ScCu2Ga/β-Ga2O3(-201) metal-semiconductor junction / DFT (r2SCAN) / interface energy -1.70 J/m²
Mg/InGaP2(110) metal-semiconductor junction / DFT (r2SCAN) / interface energy -1.01 J/m²
TaGe2/ZnS(001) metal-semiconductor junction / DFT (r2SCAN) / interface energy 1.10 J/m²
In/β-Ga2O3(001) metal-semiconductor junction / DFT (r2SCAN) / interface energy 0.93 J/m²
ErAu2/InGaP2(001) metal-semiconductor junction / DFT (r2SCAN) / interface energy -0.07 J/m²
RhSb/3C-SiC(100) metal-semiconductor junction / DFT (r2SCAN) / interface energy 1.41 J/m²
TiPt3/β-Ga2O3(100) metal-semiconductor junction / DFT (r2SCAN) / interface energy -0.57 J/m²
RhIn/AlP(001) metal-semiconductor junction / DFT (r2SCAN) / interface energy 0.79 J/m²
LaZn5/SiGe(100) metal-semiconductor junction / DFT (r2SCAN) / interface energy 0.50 J/m²
VPt2 on ZnO(10-10) / DFT (r2SCAN) / interface energy 1.35 J/m²
Sc3CoC4/CdTe(001) metal-semiconductor junction / DFT (r2SCAN) / interface energy -0.20 J/m²
La2Sb/GaN(10-10) metal-semiconductor junction / DFT (r2SCAN) / interface energy -0.23 J/m²